crystal & symmetry & system & theory & remark & result \\
\hline
CS₂ & Cmce, no. 64 & - & PET-OMAD-S+D3(BJ) (machine-learned potential) & doubtful: it relaxed to a cell whose proportions differ from the given one's by over 8% & volume 23 Å³/atom \\
TaZrAl₄ & F4̄3m, no. 216 & - & MGGAC & - & reflectance at 589 nm 52.93 %; refractive index at 589 nm 3.928; extinction coefficient at 589 nm 3.015; refractive index at 193 nm 1.492; extinction coefficient at 193 nm 2.658 \\
FePt₄Ni₄ & I4/mmm, no. 139 & - & DFT-PBEsol & - & energy of formation -0.1 eV/atom \\
LiTiRhSn & F-43m & - & DFT (LDA) & - & volume 15 Å³/atom \\
Al6N5As & R3 & - & SevenNet-l3i5 (machine-learned potential) & without LO-TO splitting & top optical phonon 644 cm-1 \\
VCo4Ga3 & Cmmm & Cmmm order with 42% unlike pairs & PET-OMat-S (machine-learned potential) & - & transverse speed of sound in a polycrystal 2.729 km/s; elastic Debye temperature 397.9 K \\
CeSi & Pnma, no. 62 & +1.6% uniaxial strain along [010], other dimensions held & DFT-PBEsol & - & mean distance to the nearest neighbour 2.742 Å; shortest distance from Ce to its first shell of neighbours 3.009 Å; longest distance from Ce to its first shell of neighbours 3.162 Å \\
Sr₂AsI & R3̄m, no. 166 & - & RPA@r2SCAN & - & energy of formation -1.7 eV/atom \\